Simulation summary

Crystal & Theory & Remark & Reaction energy with each species adsorbed separately [eV] \\
\hline
H loss from cyclo[C(CHCH$_2$)CCHCHCH]* to the surface, giving cyclo[C(CHCH$_2$)CCCHCH]* + H*, on Ru(10$\bar{1}$5) & RPBE//rev-vdW-DF2 & not checked against measurements & -0.18 \\
reaction Al(N(CH3)2)(CH3)2* → Al(N(CH3)2)(CH3)* + CH3* on Al/Sc-terminated Al3Sc(111) & RPBE//rev-vdW-DF2 & this method puts whole depositions too far uphill & -0.14 \\
elementary step CH$_2$CHCHCHCHCHCC* + O* → CHCHCHCHCHCHCC* + OH* on Cu(111) & r2SCAN+rVV10//rev-vdW-DF2 & not checked against measurements & -0.26 \\
the reaction MoCl5* + SiH3* → MoCl4* + SiH3Cl* on Mo(111) & optB88-vdW//rev-vdW-DF2 & this method puts whole depositions too far uphill & 1.15 \\